{"formula": "tetragonal K5LaBi4Te10", "sg": "I41/a, #88", "case": "neutral tellurium vacancy", "xc": "r2SCAN+rVV10", "change in net magnetic moment per vacancy [μB]": 0.00}
{"formula": "tetragonal CsBa4Nb13O22", "sg": "I4mm, #107", "xc": "r²SCAN", "calculated bandgap energy [eV]": 0.00}
{"formula": "GdAgHg7Cd3Te4Se8", "sg": "P1", "case": "(100) surface", "xc": "r2SCAN+rVV10", "surface formation energy [J m⁻²]": 0.32}
{"formula": "Ni4B3", "sg": "C2/c", "case": "(110) surface, no spin", "xc": "r²SCAN", "surface formation energy [J m⁻²]": 2.21}
{"formula": "triclinic Cs6Ta5NbBrF35", "sg": "P1, #1", "xc": "r2SCAN+rVV10", "bulk modulus K [GPa]": 17}
{"formula": "Al5Si4C4N5", "sg": "P3m1", "xc": "r2SCAN+rVV10", "ΔE_f [eV atom⁻¹]": -1.03}
{"formula": "2H-TaSe2", "sg": "P63/mmc", "observed": "density 8.66 g/cm³ (2H)", "xc": "r²SCAN", "calculated density [g/cm3]": 8.01, "energy relative to competing phases [meV per atom]": -83}
{"formula": "monoclinic SrB4O7", "sg": "C2, #5", "xc": "r²SCAN", "magnetic moment [μB/atom]": 0.00}
{"formula": "Ru3Rh2ZnSi4", "sg": "C2/m", "xc": "r²SCAN", "calculated bandgap energy [eV]": 0.00}
{"formula": "CsRbSm2S4", "sg": "Pmma", "xc": "r²SCAN", "atomic volume [A^3/atom]": 29.6}
{"formula": "Mo2GaB2", "sg": "Pmmn", "xc": "revTPSS", "magnetic moment [μB/atom]": 0.00}
{"formula": "V8GaC4", "sg": "C2/m", "xc": "r2SCAN+rVV10", "calculated density [g/cm3]": 6.07, "energy relative to competing phases [meV per atom]": 42, "E_coh [eV atom⁻¹]": 6.19, "electronic density of states at the Fermi level N(E_F) [per eV per atom]": 0.69}
{"formula": "tetragonal Ta2Co2GaSb", "sg": "P-4m2, #115", "xc": "HSE", "calculated min. direct gap [eV]": 1.06}
{"formula": "Hf2Ta2Ni4ZnSn3", "sg": "P-42m", "case": "neutral Ni vacancy, Ni-rich", "xc": "r²SCAN", "E_f [eV]": 2.68}
{"formula": "rhombohedral Ag2SnCl6", "sg": "R-3, #148", "xc": "HSE", "calculated min. direct gap [eV]": 3.30}
{"formula": "tetragonal TiSnVO6", "sg": "P42nm, #102", "xc": "r2SCAN+U", "bulk modulus K [GPa]": 213}